DFT results

[HISS] CoCuO3 (R-3), rhodium dopant on a cobalt site, 1 out of 8: max. atomic spin moment m_s = 1.076 Bohr magnetons
[WC] LiPdH (P4/mmm), (110) surface, 3.9 Å film (remark: doubtful: it includes the strain energy of another functional's geometry): surface energy γ = 1.2 J/m2